[In(C4H4O6)(OH)(H2O)4]⁰(aq) (octahedral, singlet, ligand bound by 1 carboxyl O, protonated at alcohol O ×2; ligand, in any protonation state: L-tartrate) was studied in B3LYP-D4/C-PCM with no outer waters, where its In–O(carboxyl) bond length equals 2.150 angstrom, its In–O(hydroxide) bond distance equals 2.052 angstrom, its distance from In to the nearest coordinated water oxygen equals 2.241 angstrom and its longest In–OH2 bond length equals 2.282 angstrom.